DFT results

compound  space group  theory  remark  result
Cs₁₂PbHg₁₁Sb₁₂Se₃₆  No. 8  HSEsol  -  computed electronic band gap Eg with SOC included 1.55 eV; density 5.91 g/cm^3; decomposition energy ΔEd (compound minus competing phases) 44 meV/atom
BiAl₁₆Sb₁₅O₄₈  No. 146  hybrid DFT (HSE06)  -  computed electronic band gap Eg with SOC included 3.76 eV
Mg₈AlSb₇F₄₀  No. 1  hybrid DFT (HSE06)  -  computed electronic band gap Eg with SOC included 5.61 eV
ordered SiTe₀.₀₆₂₅S₁.₉₃₇₅  No. 5  B3LYP  -  computed electronic band gap Eg with SOC included 3.91 eV; density 2.23 g/cm^3; decomposition energy ΔEd (compound minus competing phases) 78 meV/atom
Pb₈Ti₇GeO₂₄  No. 221  hybrid DFT (HSE06)  -  computed electronic band gap Eg with SOC included 2.67 eV; density 8.50 g/cm^3; decomposition energy ΔEd (compound minus competing phases) 62 meV/atom
Mg₈Al₁₆Ge₈PN₃₁  No. 8  r2SCANh  -  computed electronic band gap Eg with SOC included 3.54 eV; density 3.87 g/cm^3; decomposition energy ΔEd (compound minus competing phases) 107 meV/atom
ordered In₁.₉₃₇₅Al₀.₀₆₂₅O₃  No. 146  r2SCANh  -  computed electronic band gap Eg with SOC included 2.71 eV; density 7.24 g/cm^3; decomposition energy ΔEd (compound minus competing phases) 31 meV/atom
Mo₇SF₄₈  No. 229  HSE06+D3  -  computed electronic band gap Eg with SOC included 5.96 eV; density 2.65 g/cm^3; decomposition energy ΔEd (compound minus competing phases) 22 meV/atom
MgCd7O8  P3m1  hybrid DFT (HSE06)  -  computed electronic band gap Eg with SOC included 1.44 eV
Ho₁₂Si₅S₂₈  No. 1  hybrid DFT (HSE06)  4f levels left out  computed electronic band gap Eg with SOC included 2.71 eV
BaMg₁₅Cd₈Te₈Se₁₆  No. 1  HSEsol  -  computed electronic band gap Eg with SOC included 2.46 eV; density 4.40 g/cm^3; decomposition energy ΔEd (compound minus competing phases) 79 meV/atom
ScGa₃₅N₃₆  No. 156  r2SCANh  -  computed electronic band gap Eg with SOC included 3.19 eV; density 6.07 g/cm^3; decomposition energy ΔEd (compound minus competing phases) 16 meV/atom